1. NiPt3Sn4 (space group P-3m1), (10-11) surface, no spin: PBEsol surface energy σ 1.30 J m-2